{"compound": "monoclinic GeO4Si3Sr12", "space_group": "Pm", "method": "HSE06", "remark": "doubtful: it includes the strain energy of another functional's geometry", "Sr3SiO–Sr3GeO mixing energy (Pnma endmembers as reference) [meV per atom]": -0.010}